DFT-r2SCAN predicts that Sn2Ge (tin germanide) (space group P-1) has a total magnetic moment per atom of 0.00 μ_B/atom.
DFT-r2SCAN gives the (101) surface plane of Na2NiCoO4 (sodium nickel cobalt oxide) (space group C2/c) a surface energy γ of 0.82 J m⁻².